magnesium germanium diarsenide (space group I-42d, No. 122), inner-shell 3d electrons of Ge atoms, reference: germanium, in space group 227 | r2SCAN | binding energy below the valence band edge: 29.56 eV | binding energy shift ΔEB: 0.20 eV | initial-state component of the XPS chemical shift: 0.09 eV | final-state contribution to the core-level shift: 0.12 eV
CoTiF6 (space group R-3, No. 148), inner-shell 2p3/2 electrons of Ti atoms | r²SCAN+U | binding energy below the valence band edge: 459.90 eV